Calculated properties

Compound  System  Method  Remark  ⁷⁵As principal hyperfine coupling constant of smallest magnitude [MHz]  ⁷⁵As principal hyperfine coupling constant of intermediate magnitude [MHz]  ⁷⁵As principal hyperfine coupling constant of largest magnitude [MHz]
ZB gallium(III) arsenide  complex of a substitutional Be impurity at the Ga site and a substitutional O impurity at the As site, charge -1, spin 1/2, about Cs symmetry, nucleus: As with 4 Ga at 2.44 to 2.46 Å, 2.46 Å from the atom with the most spin  HSE06  this charge is never the stable one; the isotropic part lacks core polarization; in a test radical the isotropic part was over 25% off the all-electron value  81.8  86.5  139